Computed values

C₄Hf₃W (Pm-3m) / GAM / average DOS within approximately ±0.2 eV of the Fermi level: 0.295 states/eV per atom / G_VRH: 183.4 GPa / E_VRH: 446.3 GPa / elastic constant C11: 553.9 GPa / elastic constant C12: 116.9 GPa / elastic constant C44: 163.1 GPa
molybdenum mononitride (P6₃/mmc), biaxially strained by -1.2% in the (10-10) plane / rev-vdW-DF2 / average DOS within approximately ±0.2 eV of the Fermi level: 0.384 states/eV per atom
ScNi4Cu (F-43m) / HSE06 / average DOS within approximately ±0.2 eV of the Fermi level: 0.444 states/eV per atom
TiTaCoAl5 (P4/mmm) / r²SCAN (remark: not the ground state) / average DOS within approximately ±0.2 eV of the Fermi level: 0.484 states/eV per atom / spin polarization near EF: -23.81 % / highest spin moment of any atom: 2.113 Bohr magnetons
S₅TeZr₃ (P3m1), at 1.5 gigapascals / optPBE-vdW / average DOS within approximately ±0.2 eV of the Fermi level: 0.230 states/eV per atom
AsBaFe₂Sb (I4mm) / PBEsol+SOC / average DOS within approximately ±0.2 eV of the Fermi level: 0.775 states/eV per atom
N₂TaW (Cmc2₁) / PBEsol / average DOS within approximately ±0.2 eV of the Fermi level: 0.409 states/eV per atom / G_VRH: 214.7 GPa / E_VRH: 542.9 GPa / VRH Poisson's ratio: 0.264 / longitudinal acoustic velocity (polycrystalline average): 6.526 km s⁻¹ / speed of sound (shear waves, polycrystal): 3.694 km s⁻¹
SrRuSi3 (I4mm) / LAK / average DOS within approximately ±0.2 eV of the Fermi level: 0.411 states/eV per atom
Al₇CdLa₂ (P4mm) / HSE06 (remark: doubtful: the average over energy may be far from the value at the Fermi level itself, and can even change the other way) / average DOS within approximately ±0.2 eV of the Fermi level: 0.362 states/eV per atom
MnIrCoGe (F-43m), at 12 GPa / LDA / average DOS within approximately ±0.2 eV of the Fermi level: 0.575 states/eV per atom / ⟨vF⟩: 3.121 10⁵ m/s / spin polarization near EF: -12.50 % / highest spin moment of any atom: 3.156 Bohr magnetons
BaCaFeO₅Sr (Imm2), at 8 gigapascals / r²SCAN (remark: doubtful: the cell isn't fully relaxed) / average DOS within approximately ±0.2 eV of the Fermi level: 0.344 states/eV per atom / spin polarization near EF: 65.00 % / highest spin moment of any atom: 3.283 Bohr magnetons
Hf4CN (Cmmm) / AM05 / average DOS within approximately ±0.2 eV of the Fermi level: 0.483 states/eV per atom
MoNi₂Pt (I-4m2) / LDA / average DOS within approximately ±0.2 eV of the Fermi level: 0.792 states/eV per atom / ⟨vF⟩: 3.042 10⁵ m/s
PdSi₅W₄ (P4/mmm) / r²SCAN / average DOS within approximately ±0.2 eV of the Fermi level: 0.656 states/eV per atom
Au₂RhTa (P4/mmm), lattice fixed to that of TaRhNi₂ / r2SCAN+rVV10+SOC / average DOS within approximately ±0.2 eV of the Fermi level: 1.000 states/eV per atom / ⟨vF⟩: 2.674 10⁵ m/s
Co₄Rh (I4/m), biaxially strained by +2% in the (001) plane / HSE06 / average DOS within approximately ±0.2 eV of the Fermi level: 0.495 states/eV per atom / spin polarization near EF: -53.07 % / highest spin moment of any atom: 2.115 Bohr magnetons / energy relative to the unstrained structure: 3.134 meV per atom / ⟨σ∥⟩ (tension positive): 1.534 GPa